r2SCAN+rVV10 run on hydroxylated h-La2O3(0001) with 10.0 OH nm⁻², reaction Ru(tmm)(CO)3 → RuC7H6O3* (in which the surface's O-H bond parts; Ru(tmm)(CO)3 = tricarbonyl(trimethylenemethane)ruthenium) at a full inhibitor layer of aniline (bound by aniline + OH* → C6H6N* + H2O; 3.3 per nm²), surface cell area 1.20 nm² (remark: the inhibitors move aside, over an unknown barrier; the slab has a lower form; the surface has many forms, and lower ones may exist) finished: length of the reacting C–O bond in the transition-state structure = 1.76 Å, length of the reacting O–H bond in the transition-state structure = 0.99 Å